DFT results

compound; space group; method; result
SrCaAgAu; F-43m, no. 216; r²SCAN; "ωp 5.72 eV; rms Fermi velocity ⟨v_F²⟩^(1/2) 7.00 ×10⁵ m/s; ρλ 11.2 ×10⁻¹⁶ Ω m²"
Zr6FeAu2; P-62m, no. 189; r²SCAN; computed band gap with SOC 0.00 eV
Sc2ZrIr3; Cmmm, no. 65; r²SCAN; "ħω_p (intraband, unscreened) 5.19 eV; lowest unscreened intraband plasma energy over electric-field directions 3.42 eV; lowest plasmon frequency 13.39 eV; negative of the ratio of the real to the imaginary part of the permittivity at 633 nm 0.23; solar energy absorption of an opaque layer 41 %; daylight transmission at 10 nm thickness 32 %"
CdSO3; P21/c; r²SCAN; "EFG tensor eigenvalue Vzz for Cd 6.05 ×10²¹ V/m²; Cd-site field-gradient asymmetry parameter 0.94; EFG tensor eigenvalue Vzz for S -20.4 ×10²¹ V/m²; S-site field-gradient asymmetry parameter 0.03; S NQCC (absolute value) 34.2 MHz; highest pure quadrupole resonance frequency of sulfur 17.1 MHz"
Y3Ag3SnSe8; R-3m, no. 166; r2SCAN+rVV10; "EFG tensor eigenvalue Vzz for Ag 0.96 ×10²¹ V/m²; Ag-site field-gradient asymmetry parameter 0.67; EFG tensor eigenvalue Vzz for Y 2.66 ×10²¹ V/m²; Y-site field-gradient asymmetry parameter 0.46; EFG tensor eigenvalue Vzz for Sn -2.67 ×10²¹ V/m²; Sn-site field-gradient asymmetry parameter 0.00"
Sc3CuAl3Sn2; P-62m; r²SCAN; "optical dielectric constant (real part, 633 nm) -0.14; imaginary part of the dielectric function at 633 nm 25"
LiIn2TiCl6; P-1, no. 2; r2SCAN+U; "average partial charge on lithium by Bader partitioning 0.92 e; average partial charge on indium by Bader partitioning 0.84 e; average partial charge on titanium by Bader partitioning 1.93 e; average partial charge on chlorine by Bader partitioning -0.76 e"
LaNiCuP2; I-4m2, no. 119; r²SCAN; "interband ε2 at 0.5 eV 44; interband ε2 at 0.75 eV 47; interband ε2 at 1 eV 28; interband ε2 at 1.25 eV 19; interband ε2 at 1.5 eV 14; interband ε2 at 2 eV 10"